First-principles data

1. amorphous InGaZnO4 (cooled at 270 K/ps), Zn atom (bonded to 3 O; to 4 O without the defect; 3.97 Å from the defect) at interstitial H (charge -1; as a hydroxyl; nearest metals Zn at 2.5 Å, Ga at 2.8 Å, In at 2.9 Å, Zn at 3.0 Å and Ga at 3.1 Å): r²SCAN (remark: not checked against measurements; a learned potential made the glass; metals trap two of the electrons, and in HSE06 such forms are almost never as stable as charge +1; includes a lasting rearrangement of the glass; without the cell's charged background, about 0.2 eV higher per unit of positive charge; with the core hole its sign may differ) ΔEB(Zn 1s, initial state) with respect to the pristine-film Zn average 0.83 eV, ΔEB(Zn 1s, initial state) with respect to the same site in the defect-free cell 0.76 eV